[RPBE] RhPdAuIn2 (Cmmm), (511) surface: RPBE-calculated hydrogen adsorption energy ΔE_H* = -0.17 eV
[RPBE] Ti7TaC8 (Fm-3m), (100)-oriented surface, slab: large: RPBE-calculated hydrogen adsorption energy ΔE_H* = -0.31 eV
[RPBE] LiNi5Zn2GeAs (R3m), (0001)-oriented surface (remark: relaxed again to a volume 8% larger than its try's): RPBE-calculated hydrogen adsorption energy ΔE_H* = -0.57 eV
[RPBE] Co9Ru9InGaAl16 (Pmmm), (001)-oriented surface: RPBE-calculated hydrogen adsorption energy ΔE_H* = -0.47 eV
[RPBE] TaRh2 (Pnma), (001)-oriented surface: RPBE-calculated hydrogen adsorption energy ΔE_H* = -0.36 eV, RPBE-calculated sulfur adsorption energy ΔE_S* = -1.77 eV, difference in energy of adsorption (H minus S) at the GGA-RPBE level = 1.41 eV
[RPBE] ScNiB3 (P-6m2), (0001)-oriented surface: RPBE-calculated hydrogen adsorption energy ΔE_H* = -0.53 eV, RPBE adsorption energy of OH = -0.53 eV, RPBE adsorption energy difference ΔE_H − ΔE_OH = 0.00 eV
[RPBE] Ni2TaGa (Fm-3m), (110) surface: RPBE-calculated hydrogen adsorption energy ΔE_H* = -0.66 eV, RPBE adsorption energy of OH = -1.60 eV, RPBE adsorption energy difference ΔE_H − ΔE_OH = 0.93 eV
[RPBE] Nb5SbSe3 (Cm), (10-1) surface: RPBE-calculated hydrogen adsorption energy ΔE_H* = 0.07 eV
[RPBE] Pt2Ga (Pnma), (210)-oriented surface: RPBE-calculated hydrogen adsorption energy ΔE_H* = -0.37 eV, RPBE adsorption energy of CH3 = 0.62 eV, RPBE adsorption energy difference ΔE_H − ΔE_CH3 = -1.00 eV
[RPBE] BiZr8Te15 (Cm), (001)-oriented surface, slab: large: RPBE-calculated hydrogen adsorption energy ΔE_H* = 0.17 eV, RPBE-calculated nitrogen adsorption energy ΔE_N* = -0.96 eV, difference in energy of adsorption (H minus N) at the GGA-RPBE level = 1.13 eV
[RPBE] V2S3 (P21/m), (10-1)-oriented surface: RPBE-calculated hydrogen adsorption energy ΔE_H* = 0.65 eV
[RPBE] CoNiZnGa5 (Pmn21), (111)-oriented surface (remark: relaxed again to a volume 9% larger than its try's): RPBE-calculated hydrogen adsorption energy ΔE_H* = -0.24 eV
[RPBE] PdCu2Zn (P4/mmm), (111)-oriented surface, slab: large: RPBE-calculated hydrogen adsorption energy ΔE_H* = -0.24 eV
[RPBE] AuAlTe2 (I-42d), (110)-oriented surface: RPBE-calculated hydrogen adsorption energy ΔE_H* = 0.68 eV
[RPBE] Cs5HgCl4 (P4/mmm), (105)-oriented surface (remark: relaxed again to a c axis 8% longer than its try's): RPBE-calculated hydrogen adsorption energy ΔE_H* = 0.08 eV, RPBE adsorption energy of OH = -1.02 eV, RPBE adsorption energy difference ΔE_H − ΔE_OH = 1.11 eV
[RPBE] SrRuIn4 (Pmma), (001)-oriented surface, slab: large: RPBE-calculated hydrogen adsorption energy ΔE_H* = -0.38 eV, RPBE adsorption energy of CH3 = 0.82 eV, RPBE adsorption energy difference ΔE_H − ΔE_CH3 = -1.20 eV